| compound | space group | case | method | remark | calculated band gap [eV] |
|---|---|---|---|---|---|
| VPd5 | Cmmm | (010) surface, 11.4 Å film | HISS | - | 0.00 |
| PbCoCu2Se4 | Fmm2 | - | HSE06 | - | 0.00 |
| Ag4La5 | C2/m | - | rMS-RPBEl | - | 0.00 |
| SnPtS | Pca21 | (100) face, film thickness 15.3 Å | r2SCAN | doubtful: the gap is so narrow that the bands may be crossed or inverted | 0.10 |
| TiTl2LiCl6 | P-3m1 | (10-10) face, film thickness 17.8 Å | LDA | - | 0.00 |
| NbGeTe4 | Cmc21 | sheet, 1 layer | HSE06+D3(BJ) | - | 0.00 |
| VLiF4 | Cmmm | - | r2SCAN | - | 0.68 |
| Hf4NiAl | P4/mcc | (101) surface, 6.1 Å film | r²SCAN+rVV10 | - | 0.00 |